Within r²SCAN, Ca2Ag2Bi2Se3S3 (Pm) (remark: doubtful) is found to have a me* of 0.48 m0. Within HSE, Hf3VRh4 (I4/mmm) is found to have a computed band gap of 0.00 eV. Mg3Hg2STe4 (R3m) was studied in SOGGA11-X, where its computed band gap equals 2.93 eV. Within HSE, NbCrN (P4/nmm) (+0.8% biaxial strain in the (100) plane) is found to have a density of electronic states g(E) within roughly 0.2 eV on either side of the Fermi level of 0.271 states/eV per atom.